Computed values

The reaction SiH2I2(g) → SiH2I* + I* (dissociative adsorption) at the two atoms of one dimer (bare Si and bare Si) on otherwise Cl-passivated Si(001)-2×1 surface (cell cross-section 2.36 nm² parallel to the surface) was studied in r²SCAN+rVV10, where its length of the new Si-Si bond in the product equals 2.36 Å and its length of the new I-Si bond in the product equals 2.45 Å.

Within r²SCAN+rVV10, the reaction SiH3CH3(g) → SiH2CH3* + H* (dissociative adsorption) at two neighbouring atoms of a step's edge (bare Si and bare Si) on 4H-SiC(000-1) with single-bilayer steps and hydrogen passivation everywhere but the reaction site (cell cross-section 2.62 nm² parallel to the surface) is found to have a length of the new Si-Si bond in the product of 2.39 Å and a length of the new H-Si bond in the product of 1.49 Å.

Within r²SCAN+rVV10, the reaction Si2H6(g) → Si2H5* + H* (dissociative adsorption) at the two atoms of one dimer (bare Si and bare Si) on clean Si-terminated Ge(001)-(2×1) (cell cross-section 2.56 nm² parallel to the surface) is found to have a length of the new Si-Si bond in the product of 2.35 Å and a length of the new H-Si bond in the product of 1.49 Å.

Within r²SCAN+rVV10, the reaction SiH4(g) → SiH3* + H* (dissociative adsorption) at the two atoms of one dimer (bare Si and bare Si) on clean Si(001)-2×1, with one P atom in the nearest like top site that isn't bonded to the site (2.36 nm² cell) is found to have a length of the new Si-Si bond in the product of 2.34 Å and a length of the new H-Si bond in the product of 1.49 Å.

The reaction Si2H6(g) → SiH3* + SiH3* (dissociative adsorption) at the two atoms of one dimer (bare Si and bare Si) on Si0.75Ge0.25(001)-(2×1) with H background coverage around the reaction site, fully strained to Si (−1.0%) (cell cross-section 2.36 nm² parallel to the surface) was studied in r²SCAN+rVV10 (remark: one random arrangement of the alloy), where its length of the new Si-Si bond in the product (shorter of two) equals 2.33 Å and its length of the new Si-Si bond in the product (longer of two) equals 2.34 Å.

Within r²SCAN+rVV10, the reaction SiH4(g) → SiH3* + H* (dissociative adsorption) at the two atoms of one dimer (bare Si and bare Si) on clean Si(001)-2×1 with one Sb atom at the nearest top-layer site of the same type, not bonded to the site (cell cross-section 2.36 nm² parallel to the surface) is found to have a length of the new Si-Si bond in the product of 2.34 Å and a length of the new H-Si bond in the product of 1.49 Å.

The reaction SiH3CH3(g) → SiH2CH3* + H* (dissociative adsorption) at the two atoms of one dimer (bare Si and bare Si) on clean Si(001)-(2×1) with one subsurface Sn atom just below the reaction site (cell cross-section 2.36 nm² parallel to the surface) was studied in r²SCAN+rVV10, where its length of the new Si-Si bond in the product equals 2.34 Å and its length of the new H-Si bond in the product equals 1.49 Å.